## V₂MgO₅ (space group Cmcm)
PBEsol+SOC results
net magnetization: 0.25 Bohr magnetons per atom

## GaEr₃O (space group Pm3̄m)
sX-LDA results
net magnetization: 2.01 Bohr magnetons per atom

## Co₄NbB₂ (space group Cmmm), FM state
BEEF-vdW results
net magnetization: 0.39 Bohr magnetons per atom

## AlCoRhMn (space group P4̄3m)
TM results
net magnetization: 1.07 Bohr magnetons per atom

## C₈H₅NiS₅ (space group P2₁), pressurized to 6 GPa
HISS results
net magnetization: 0.05 Bohr magnetons per atom

## Ni₉CrSc₂ (space group P4/mmm), +1% uniaxial deformation along [001]
PBEsol+SOC results
net magnetization: 0.07 Bohr magnetons per atom

## V₂MnBaK₂O₈ (space group P3̄m1), biaxially strained by +2% in the (112̄0) plane
r2SCAN meta-GGA results
net magnetization: 0.36 Bohr magnetons per atom

## Ga₂Cr₂SeS₅ (space group Cm), collinear AFM, moments changing sign from one (001) plane to the next
r²SCAN+rVV10 results
net magnetization: 0.00 Bohr magnetons per atom

## VTiMnSe₄ (space group Cm), parallel spin configuration
WC results
net magnetization: 0.53 Bohr magnetons per atom

## InFe₇N₂ (space group Fm3̄m)
PBEsol+SOC results
net magnetization: 1.28 Bohr magnetons per atom

## In₅Au₃Ag₃Co (space group P3m1)
GGA-PBEsol results
net magnetization: 0.13 Bohr magnetons per atom

## Ir₂FeHf₃ (space group P4/mmm), biaxially strained by +1.2% in the (001) plane
SOGGA results
remark: doubtful
net magnetization: 0.10 Bohr magnetons per atom

## Pt₂VTiSe₈ (space group P2/m), keeping the ZrVPt₂Se₈ lattice
HSE06 hybrid DFT results
net magnetization: 0.10 Bohr magnetons per atom

## DyPtSb (space group I-4m2), at 3 GPa
MGGAC results
net magnetization: 0.00 Bohr magnetons per atom

## CoFe₆Si (space group P4/mmm)
OFR2 results
net magnetization: 1.83 Bohr magnetons per atom

## BaCaMn8As4 (space group P2/m)
r2SCAN meta-GGA results
remark: doubtful: the cells may be in different spin or electronic states, so their differences needn't come from the stated change
net magnetization: 2.36 Bohr magnetons per atom